Crystal, Symmetry, Case, Method, Substitution energy E_sub [eV]
In4GaAl3P8, Cm, "Tl substituting for Al (site 2 of 2), 1 in 6", DFT (PBEsol), 1.7